First-principles data

| Formula | Case | Method | Remark | Shortest Pd–N separation, defect charge +3 [Å] | Distance of the Pd atom from the lattice site, charge +3 [Å] | Shortest Pd–N separation, defect charge 0 [Å] | Distance of the Pd atom from the lattice site, charge 0 [Å] |
|---|---|---|---|---|---|---|---|
| InN | Pd(In) center | HSE06 hybrid DFT | this charge state isn't settled | 1.79 | 0.59 | 2.13 | 0.01 |